Calculated properties

compound & space group & method & bandwidth of hyperbolic dispersion [eV] & average interband contribution to Im(ε) in the 800–2500 nm range \\
\hline
TaV2Pt & P42/mmc, no. 131 & r2SCAN & 0.00 & 61 \\
TmFe2Ge2 & I4/mmm, no. 139 & r2SCAN & 0.00 & 26 \\
Ca4As2N & I4/mmm, no. 139 & r2SCAN & 0.06 & 9.1 \\
YZr4Rh5 & P4/mmm & r2SCAN & 0.00 & 35 \\
CaHg4F12 & I4/mmm, no. 139 & r2SCAN & 0.26 & 1.7 \\
Sn2AsTe & R-3m, no. 166 & r2SCAN+rVV10 & 0.03 & 18 \\
Pd2PtBi4 & R-3m, no. 166 & r2SCAN & 0.00 & 45 \\
YIr2Al4 & Pnma, no. 62 & r2SCAN & 0.00 & 45 \\